Computed values

initially bare Si0.5Ge0.5(100), with buckled dimers (p(2×2)), after adsorbing 3.3 HF per nm², surface area of 1.23 nm² per cell by r2SCAN+rVV10 (remark: from a provisional projection; one random arrangement of the alloy) → mean ICOHP of the intact back bonds to Ge, Si before the modification (surface Ge bonded to 1 H of the added atoms) -4.74 eV, mean ICOHP of the intact back bonds to Ge, Si after the modification (surface Ge bonded to 1 H of the added atoms) -5.20 eV